Crystal; Space group; Case; Theory; Remark; Result
ordered Mg0.2Zn0.8; I4/m, no. 87; -; PBEsol; -; bulk resistivity at room temperature 9.0 micro-ohm cm
La3Zn2Sn; P4/mmm; -; r2SCAN; -; V/N 27.9 Å³ per atom
MgZnCdSe2Te; Cm, no. 8; -; HSE06; -; "maximum zone-centre phonon frequency ω_max of the modelled cell 311.5 cm^-1; MgZn2Se2Te–MgCd2Se2Te mixing energy (P3m1 endmembers as reference) 0.778 meV atom⁻¹"
CsYIn2I4Br2; P1, no. 1; uniaxially strained by +2% along [001]; r2SCAN; doubtful: this method may have relaxed the cell to another structure than the given one; average ε_∞ 3.848
L12 ZrRh3; -; under biaxial strain of +3.6% in the (111) plane, other dimensions fixed; HSE06; -; calculated E_gap 0.00 eV
CaY2AlO; P4/mmm, no. 123; -; SCAN+rVV10; -; near-Fermi-level density of states (DOS, window half-width ≈ 0.2 eV) 0.403 states/eV per atom
Al4CS2O2; Cmc2_1, no. 36; -; r2SCAN; -; ΔE_f -1.63 eV atom⁻¹
Ba2Fe2OSe2F2; I4/mmm, no. 139; -; HSE06; doubtful; calculated E_gap 1.95 eV